Computed values

polar orthorhombic Hf0.5Zr0.5O2 (space group 29) with cation-site Ca at 3.12% and compensating O vacancies on 1.56% of the O sublattice, (111) growth plane, -2% biaxial strain, disorder represented by a single quasi-random Zr16Hf15CaO63 supercell by r2SCAN+rVV10 => ECN of O 3.4, mean bond length at O sites 2.124 Å
an extra La atom in amorphous Al2O3, charge +3, mean over cells' lowest sites by DFT-r2SCAN (remark: this method missed its lab check; a learned potential made the glass) => distance from La to its nearest neighbor 2.30 Å
indium gallium zinc oxide InGaZnO4 (P2/m), zinc on the indium site (Zn_{In}), Ga and Zn ordered in rows, charge -1, on the In site with 6 O at 2.15 to 2.21 Å, atom: O with 1 Ga at 1.91 Å, 2 In at 2.18 to 2.20 Å and 1 Zn at 2.22 Å, 2.2 Å from the defect by DFT-r2SCAN => net Bader charge on O in the ground state -1.30 e, O Bader charge variation ΔQ with respect to the perfect lattice 0.00 e
wurtzite Al0.67Sc0.33N with Lu on 2.08% of the cation sites, stress-free, one quasi-random Al31Sc16LuN48 cell by DFT-PBEsol => c-axis longitudinal speed of sound under open-circuit conditions 8.16 km s⁻¹